First-principles data

| Compound | Functional | Remark | Forward barrier E<sub>a</sub>,fwd, referenced to the adsorbed reactant [eV] | Apparent activation barrier, referenced to the gas-phase reactant [eV] |
|---|---|---|---|---|
| the reaction cyclo[CH2CH2CH2CHCH]* → cyclo[CH2CH2CHCHCH]* + H* on Si-terminated Mo3Si(110) | r2SCAN+rVV10//rev-vdW-DF2 | the same calculation in rev-vdW-DF2 missed its lab check | 0.82 | -0.09 |